When Al6N5As (space group P31m, trigonal) is calculated with MACE-MPA-0 (machine-learned potential), the shear modulus (VRH average) is 82.53 GPa, the Young's modulus (Voigt–Reuss–Hill average) is 212.9 GPa, the elastic stiffness constant C11 is 288.7 GPa, the elastic stiffness constant C12 is 132.0 GPa, the elastic stiffness constant C13 is 94.49 GPa and the elastic stiffness constant C33 is 302.2 GPa.
When TaWMo3 intermetallic (space group I4mm, tetragonal) is calculated with SevenNet-0 (machine-learned potential), the shear modulus (VRH average) is 23.77 GPa, the Young's modulus (Voigt–Reuss–Hill average) is 69.00 GPa, the elastic stiffness constant C11 is 298.0 GPa, the elastic stiffness constant C12 is 221.9 GPa, the elastic stiffness constant C13 is 207.6 GPa and the elastic stiffness constant C33 is 264.6 GPa.
When sodium silver chloride (NaAg4Cl5) (space group I4/mmm, tetragonal) is calculated with PET-MAD-S 1.6+D3(BJ) (machine-learned potential), the shear modulus (VRH average) is 7.37 GPa, the Young's modulus (Voigt–Reuss–Hill average) is 20.96 GPa, the elastic stiffness constant C11 is 55.62 GPa, the elastic stiffness constant C12 is 46.26 GPa, the elastic stiffness constant C13 is 30.92 GPa and the elastic stiffness constant C33 is 73.35 GPa.
We ran PBEsol on barium metaniobate (space group Pbam, orthorhombic) and found that its shear modulus (VRH average) is 59.99 GPa, its Young's modulus (Voigt–Reuss–Hill average) is 155.4 GPa and its Poisson's ratio (Voigt–Reuss–Hill average) is 0.295.
When ordered Ga0.25Al0.75As0.5P0.5 (space group Pm, monoclinic) is calculated with PET-OMAD-S+D3(BJ) (machine-learned potential), the shear modulus (VRH average) is 39.14 GPa, the Young's modulus (Voigt–Reuss–Hill average) is 100.7 GPa, the Poisson's ratio (Voigt–Reuss–Hill average) is 0.287, the empirically estimated Vickers hardness is 5.910 GPa, the polycrystalline longitudinal sound velocity is 6.038 km/s and the speed of sound (shear waves, polycrystal) is 3.303 km/s.
When tantalum niobium vanadium germanide (Ta2Nb3VGe4) (space group Amm2, orthorhombic) is calculated with PET-OMAD-S (machine-learned potential), the shear modulus (VRH average) is 73.22 GPa, the Young's modulus (Voigt–Reuss–Hill average) is 193.2 GPa, the ω_max(Γ) of the simulation cell is 297.9 cm⁻¹, the mixing energy relative to TaNb2Ge2 and TaV2Ge2 in the P4/mbm structure is 10.35 meV per atom, the Poisson's ratio (Voigt–Reuss–Hill average) is 0.319 and the polycrystalline longitudinal sound velocity is 5.179 km/s.
We ran Stillinger-Weber (force field) on ordered Zn0.4Hg0.6Se0.4Te0.6 (space group Cm, monoclinic) and found that its shear modulus (VRH average) is 18.89 GPa, its Young's modulus (Voigt–Reuss–Hill average) is 50.53 GPa, its ω_max(Γ) of the simulation cell is 296.5 cm⁻¹, its mixing energy relative to Zn5Se2Te3 and Hg5Se2Te3 in the Imm2 structure is 6.554 meV per atom, its Poisson's ratio (Voigt–Reuss–Hill average) is 0.337 and its polycrystalline longitudinal sound velocity is 3.252 km/s.
When magnesium hafnium manganese nitride (Mg3HfMn2N6) (space group C2/m, monoclinic) is calculated with SevenNet-l3i5 (machine-learned potential) (remark: not the ground state), the shear modulus (VRH average) is 94.75 GPa, the Young's modulus (Voigt–Reuss–Hill average) is 246.6 GPa, the ω_max(Γ) of the simulation cell is 640.4 cm⁻¹, the Poisson's ratio (Voigt–Reuss–Hill average) is 0.301, the polycrystalline longitudinal sound velocity is 7.353 km/s and the speed of sound (shear waves, polycrystal) is 3.921 km/s.
We ran GFN1-xTB (tight binding) on ordered Bi2Te0.5Se2.5 (space group Cm, monoclinic) and found that its shear modulus (VRH average) is 15.38 GPa, its Young's modulus (Voigt–Reuss–Hill average) is 41.70 GPa, its ω_max(Γ) of the simulation cell is 207.8 cm⁻¹, its mixing energy relative to Bi2Te3 and Bi2Se3 in the R3m structure is -2.485 meV per atom and its Poisson's ratio (Voigt–Reuss–Hill average) is 0.355.
We ran PET-OMat-S (machine-learned potential) on Mn2FeAs (space group F-43m) and found that its shear modulus (VRH average) is 73.69 GPa, its Young's modulus (Voigt–Reuss–Hill average) is 195.3 GPa, its elastic stiffness constant C11 is 257.7 GPa, its elastic stiffness constant C12 is 151.0 GPa, its elastic stiffness constant C44 is 91.47 GPa and its Poisson's ratio (Voigt–Reuss–Hill average) is 0.326.
When yttrium titanium gallium boride (Y2Ti2Ga2B) (space group C2/m, monoclinic) is calculated with MACE-MPA-0 (machine-learned potential), the shear modulus (VRH average) is 26.74 GPa, the Young's modulus (Voigt–Reuss–Hill average) is 69.34 GPa, the ω_max(Γ) of the simulation cell is 515.0 cm⁻¹, the Poisson's ratio (Voigt–Reuss–Hill average) is 0.297, the polycrystalline longitudinal sound velocity is 4.293 km/s and the speed of sound (shear waves, polycrystal) is 2.309 km/s.
When La2ScAg intermetallic (space group P4mm, tetragonal) is calculated with PET-OMAD-S (machine-learned potential), the shear modulus (VRH average) is 9.74 GPa, the Young's modulus (Voigt–Reuss–Hill average) is 26.98 GPa, the elastic stiffness constant C11 is 52.04 GPa, the elastic stiffness constant C12 is 30.68 GPa, the elastic stiffness constant C13 is 33.86 GPa and the elastic stiffness constant C33 is 52.60 GPa.